First-principles data

Task: estimate the DFT-r2SCAN result for UNi4P2 (P42/mnm).
Answer: shear modulus 72.7 GPa, Young's modulus 193 GPa, Poisson ratio 0.33, density 9.87 g/cm³, hydrostatic bulk modulus 187 GPa and universal anisotropy index 0.48